First-principles data

crystal & symmetry & system & functional & remark & result \\
\hline
surface reaction CHCCHCH(O)CC_ads → CHCCHCHO_ads + C2_ads over Rh(100) & - & - & optB88-vdW//rev-vdW-DF2 & not checked against measurements & ΔE$_{rxn}$ (species adsorbed separately) 0.05 eV \\
wurtzite ZnO & P63mc & Cu on Zn's site next to interstitial Li, charge +1, spin 1/2, about C1 symmetry, nucleus: O with 1 Cu at 1.87 Å and 3 Zn at 1.97 to 2.00 Å, 1.87 Å from the atom with the most spin & HSE06 & - & ¹⁷O HFC principal value A$_{ii}$ (lowest in magnitude) 0.77 MHz; principal component of A(¹⁷O) with the second-largest magnitude 1.59 MHz; principal component of A(¹⁷O) with the largest absolute value -31.2 MHz; core-polarisation term of the isotropic ¹⁷O HFCC 8.46 MHz \\
stibnite antimony sulfide & - & Ru in an interstitial position & DD-RSH-CAM & a lower state may be missing; less sure for a partly filled d or f shell; a charge may not be stable; an unsure finite-size correction; this method missed its lab check & (6+/3+) thermodynamic transition level above the valence band edge 0.14 eV; (6+/3+) thermodynamic transition level below the conduction band edge 1.67 eV \\
reaction ScBr$_{2}$* + H* → ScBr* + HBr* on Sc/Si-terminated ScSi(010) (axes c < a < b) & - & - & r2SCAN+rVV10//rev-vdW-DF2 & the same calculation in rev-vdW-DF2 missed its lab check; no saddle, and the path may rise further; the top lies below the separated reactants or products & proposed-path barrier height with the reactants adsorbed far apart as the zero of energy 3.22 eV \\
gas-phase dissociative electron attachment e⁻ + PdF(acac) → Pd(acac) + F⁻ & - & acac: acetylacetonato & r2SCAN-D4//ωB97X-D3(BJ) & not checked against measurements & thermochemical threshold E$_{th}$(0 K) 0.54 eV \\
NiCl2(10-14) with one added NiCl2 unit & - & reaction Ni(DME)* + 2 Cl* → NiCl2(DME)(g) (DME = 1,2-dimethoxyethane) at the added Ni atom (originally bonded to 4 Cl), 1.44 nm² cell & ωB97M-V//r2SCAN+rVV10 & not checked against measurements & E$_{des}$(etch product) 1.82 eV \\
surface reaction Ni(tmeda)Cl$_{2}$(a) + Al(C$_{2}$H$_{5}$)$_{2}$(a) → Ni(tmeda)Cl(a) + Al(C$_{2}$H$_{5}$)$_{2}$Cl(a) on a slab of Al-terminated NiAl(100) & - & tmeda: tetramethylethylenediamine & r2SCAN+rVV10//rev-vdW-DF2 & the same calculation in rev-vdW-DF2 missed its lab check; further bonds break past the saddle & activation energy relative to the separately adsorbed reactants 0.40 eV \\
hydrogen-passivated (2×1) reconstruction of the germanium (001) surface, outside the reaction site & - & reaction CH3* + H* → CH4(g) (recombinative desorption) at the two atoms of one dimer (Ge-CH3 and Sn-H), 2.56 nm² slab cell & HSE06-D3(BJ)//r2SCAN+rVV10 & not checked against measurements; the surface rearranged as it relaxed & ΔE$_{rxn}$ (separated products) 0.68 eV; energy change of reaction up to the adsorbed products 0.46 eV; energy required to desorb the gaseous product 0.23 eV \\
a bilayer of GaSe-type GaInSe2 (Se-Ga-In-Se from the bottom) on ZrSe2 in AbC CbbC stacking & - & sites lettered from the bottom, anions in capitals, strained to a common lattice & optB86b-vdW & not checked against measurements & potential step ΔV (upper minus lower vacuum) -87.7 mV \\
H-transfer step AlH$_{3}$(N(CH$_{3}$)$_{3}$)* → AlH$_{2}$(N(CH$_{3}$)$_{3}$)* + H* on Mo(110) carrying 8.0 preadsorbed Cl per nm² & - & simulation cell of 1.12 nm² in the surface plane & rev-vdW-DF2 & the barrier may be too high, as the path starts above the reactants' lowest state; the saddle has no imaginary mode on a rigid slab; the layer rearranges into a higher form than its reference, and a lower one may exist & length of the breaking Al-H bond in the transition state 2.13 Å; Bader charge on the adsorbate in the transition state (net) 0.40 e; zero-point energy correction to the forward activation energy -0.10 eV \\
O dangling bond (backed by one Si) with added F near the interface of SiO2 on Si(001) (model 2) & - & within non-crystalline SiO$_{2}$, 3.8 Å from interface no. 2 & HSE06 & one site in one model; its depth differs with its charge; the site was built around H, so may be tight; a lower structure may be missing; the passivant doesn't stay bonded at the defect; the defect moves or rebonds away from this site; not checked against measurements & energy of passivation with F$_{2}$ molecules as the source or sink of atoms (E$_{F}$ midway between the Si VBM and CBM, negative if exothermic) -1.91 eV; defect passivation energy with HF as the reactant and 1/2 H$_{2}$ as the byproduct (Fermi energy at the center of the silicon bandgap, negative if exothermic) 0.99 eV \\
β-Ga2O3 & C2/m & Bi on Ga's site, charge +1, spin 1/2, on the Ga site with 6 O at a mean 2.00 Å, about Cs symmetry, nucleus: O with 3 Ga at 1.89 to 2.12 Å and 1 Bi at 2.25 Å, 2.25 Å from the atom with the most spin, mean of 2 alike & DD-PBE0 on HSE06 geometries & - & isotropic hyperfine parameter a for ¹⁷O -48.1 MHz; A$_{dip}$(¹⁷O) (A∥ = A$_{iso}$ + 2A_dip) -15.8 MHz; C$_{Q}$(¹⁷O) -2.05 MHz; Voronoi atomic spin population ρ 0.091 electrons \\
gas-phase reaction SiF$_{4}$ + HBr → SiBrF$_{3}$ + HF & - & - & ωB97M-V//ωB97X-D3(BJ) & this method missed its lab check on activation energies & activation enthalpy at 298 K relative to the separated reactants on the singlet surface 159.0 kJ/mol \\
Ge_2Si≡Ge• near SiO$_{2}$ on relaxed Si$_{0.25}$Ge$_{0.75}$(001) & - & 0.5 Å into the Si0.25Ge0.75 from interface 2, total charge 0, reaction: Ge-H + HF → Ge-F + H2 & r²SCAN & one path at one site in one model; the products have a lower arrangement; not checked against measurements & product-state energy referenced to the isolated neutral passivated defect and gaseous HF 0.36 eV \\
gaseous P(OH)(OiPr)2 & - & name: hydroxydiisopropoxyphosphine & ωB97M-V//ωB97X-D3(BJ) & - & O 2p weight in the hole orbital created by vertical ionization 42 %; P 3p weight in the hole orbital created by vertical ionization 28 %; P 3s weight in the hole orbital created by vertical ionization 19 %; H 1s weight in the hole orbital created by vertical ionization 5 %; r.m.s. radius of the orbital that loses an electron on vertical ionisation 1.7 Å \\
gallium phosphide & - & complex of substitutional Te on the P site and substitutional Si on the Ga site, ground-state structure at each charge state q & HSE06 & the pair may not be bound; not checked against measurements & change in defect formation energy at -1.5% volumetric strain under hydrostatic deformation, charge state +2, Fermi level at the VBM 121 meV; change in defect formation energy at +1.5% volumetric strain under hydrostatic deformation, charge state +2, Fermi level at the VBM -118 meV; ΔE$_{f}$ at -2% biaxial strain in the (001) plane, lowest-energy defect orientation, q = +2, E$_{F}$ = E$_{VBM}$ 343 meV; ΔE$_{f}$ at +2% biaxial strain in the (001) plane, lowest-energy defect orientation, q = +2, E$_{F}$ = E$_{VBM}$ 91 meV; strain-induced shift in formation energy for the lowest-energy defect orientation, uniaxial stress along [110], -1% strain, q = +2, E$_{F}$ = E$_{VBM}$ 160 meV; strain-induced shift in formation energy for the lowest-energy defect orientation, uniaxial stress along [110], +1% strain, q = +2, E$_{F}$ = E$_{VBM}$ 19 meV \\
rutile GeO2 & P42/mnm & N on O's site, net spin 1 μB at charge +4 and 0 μB at charge +3, in a metastable form at charge +3 & DD-r2SCAN + one-dimensional multiphonon theory with HSE06 coupling & it has rearranged away from the named sites; the same atoms are lower as another defect; one charge is never the lowest (negative U); from an extrapolated curve; other routes probably dominate; depends on where the coupling is taken; such values missed their lab check badly, and real capture can be far faster & electron capture cross section by direct multiphonon emission at 300 K for the defect in charge state +4 1.1e-18 cm² \\
hydroxylated m-HfO$_{2}$($\bar{1}$11) with terminal and bridging OH coverages of 2.3 and 2.3 nm⁻² & - & Hf atom (bonded to 4 N, and to O of the surface) of intact adsorbed Hf(NEt2)4, θ = 0.57 nm⁻² & HSE06 ΔSCF on r2SCAN+rVV10 geometries & its lab check passed, but had no case like this; at best metastable, as a reacted form is lower; less sure for a transition metal in a compound & Hf 4f7/2 relative binding energy (substrate line set to zero) -1.44 eV \\
amorphous InGaO_x (In/Ga = 1/5) & - & O atom (bonded to 2 In and 2 Ga; 3.05 Å from the defect) at an O vacancy holding one H (charge +1; as H on metal; the missing O was bonded to 1 In and 2 Ga; nearest metals Ga at 1.7 Å, In at 2.1 Å, Ga at 2.3 Å, Ga at 3.2 Å and Ga at 3.4 Å) & LAK on r2SCAN geometries & such values missed their lab check; a learned potential made the glass & ¹⁷O quadrupolar coupling constant C_Q 1.87 MHz \\
F-covered Si$_{0.5}$Ge$_{0.5}$(100) surface (2×1, 1 F on each dimer atom) & - & etch step F2(g) → F (on a further Si) + F (on the site's own Si), with the surface's Ge-Si and Si-Ge parted (the first reaction of F2 near the Si-Si back bond of (*Ge)(*Si)SiF2; once the site has reacted with 1 F2), at a site with one Si that starts bonded to F at 1.59, F at 1.59, Si at 2.34 and Ge at 2.38 Å, 1.22 nm² cell & transition-state theory on rev-vdW-DF2//r2SCAN+rVV10 & r2SCAN+rVV10 missed its lab check on barriers; another bond may react more easily; one random arrangement of the alloy; the saddle may be that of another motion & log10 of the elementary-step rate per free surface site in s⁻¹ from the gas at p = 1 Torr and T = 25 °C 4.5; log10 of the elementary-step rate per free surface site in s⁻¹ from the gas at p = 1 Torr and T = 250 °C 4.0; log10 of the elementary-step rate per free surface site in s⁻¹ from the gas at p = 1 Torr and T = 600 °C 4.0 \\
unimolecular gas-phase decomposition of FeBr$_{2}$(CO)$_{2}$ to FeBr$_{2}$(CO) + CO & - & - & CCSD(T)//ωB97X-D3(BJ) & not checked against measurements & bond dissociation energy (BDE) at 0 K 0.61 eV \\
Si(111) surface with each topmost Si atom bonded to one H atom & - & etch step (*Si)3Si(OCH3) + HF(g) → (*Si)2SiF(OCH3) + *SiH (HF breaking the Si-Si back bond), periodic slab with a lateral area of 1.15 nm² & r2SCAN+rVV10 & - & μ$_{⊥}$(TS) − μ$_{⊥}$(initial surface) per cell, positive toward the vacuum -0.05 e Å; transition-state Hirshfeld charge of the reacting fluorine atom -0.15 e; transition-state Hirshfeld charge of the reacting hydrogen atom 0.02 e; change in the slab's outward dipole per simulation cell from the unreacted surface to the products before desorption -0.01 e Å \\
wurtzite AlN & P63mc & Zn on Al's site next to Zn on Al's site, charge -1, spin 1/2, about Cs symmetry, nucleus: Zn with 4 N at 1.99 to 2.04 Å, part of the defect, 2.03 Å from the atom with the most spin & HSE06 & the isotropic part lacks core polarization & ⁶⁷Zn HFC tensor eigenvalue of least magnitude -20.5 MHz; middle ⁶⁷Zn A-tensor principal value (ordered by magnitude) -30.5 MHz; principal component of A(⁶⁷Zn) with the largest absolute value -39.5 MHz \\
monoclinic ZrO2 & P21/c & N on O's site next to Ti on Zr's site, charge 0, spin 1/2, on the O site with 3 Zr at a mean 2.09 Å, about C1 symmetry, nucleus: Ti with 6 O at 1.86 to 2.35 Å and 1 N at 1.96 Å, part of the defect, 1.96 Å from the atom with the most spin & DD-PBE0 on HSE06 geometries & not checked against measurements; this charge is never the stable one & quadrupole coupling constant eQV_zz/h for titanium-47 -31.0 MHz \\